DFT results

Compound & Space group & Functional & Remark & Energy of mixing from MgHfN2 and CdHfN2 in the P3m1 structure [meV/atom] \\
\hline
MgCd2Hf3N6 & P31m & rSCAN & doubtful: it includes the strain energy of another functional's geometry & 0.767 \\
Mg2CdHf3N6 & P31m & rSCAN & doubtful: it includes the strain energy of another functional's geometry & -1.472 \\